Mo [Im-3m], cleavage through a sheet of Bi on Mo sites in the (100) plane, 2.52 Bi per nm² or 1 per 4 primitive cells of the plane, neutral cell, cut between atomic planes 1.58 Å apart
functional: RPBE on rescaled r2SCAN geometries
remark: not checked against measurements; may be of another magnetic state
change in unrelaxed cleavage energy per Bi atom with respect to the pristine crystal: -3.74 eV
ideal cleavage strength (rigid separation, estimated at the opening where the r2SCAN stress peaks): 28.9 GPa
relative change in cohesive strength vs. the pure crystal (estimated at the r2SCAN peak-stress separation): -22.2 %